Simulation summary

Within r2SCAN with HSE06's shift, amorphous Hf63Ba37 oxynitride with 41% N (remark: a learned potential made the glass) is found to have a calculated optical band gap (Tauc) of 3.28 eV and a n(633 nm) of 2.207.